Simulation summary

| compound | symmetry | system | method | result |
|---|---|---|---|---|
| ordered Mg0.5Zn0.5O | P-4m2, No. 115 | under biaxial strain of -3% in the (001) plane | rigid-ion Morse (force field) | energy relative to the unstrained cell 5.603 meV/atom; mean in-plane stress, positive in tension -2.705 GPa |
| sphalerite-type CdTe | - | sheared by +1.12% between the [001] and [110] axes | DFT (PBEsol) | energy relative to the unstrained cell 0.265 meV/atom; shear stress 0.222 GPa |
| Bi2WO6 (bismuth tungsten oxide) | Aea2, No. 41 | uniaxial [010] strain of -2.25% | r²SCAN+SOC | energy relative to the unstrained cell 1.750 meV/atom; uniaxial stress, positive in tension -1.791 GPa |
| Sr6S5Se | C2/m, No. 12 | under biaxial strain of +2.25% in the (001) plane | DFT (PBEsol) | energy relative to the unstrained cell 7.548 meV/atom; mean in-plane stress, positive in tension 1.934 GPa |